Calculated properties

crystal, symmetry, system, theory, result
Cd2 S1 Se1, P3m1, at 2 GPa, GW (G0W0@PBEsol), theoretical band gap 1.47 eV
In4 S1 Se3, -, 2D slab, SCAN, mean electron effective mass 0.21 m_e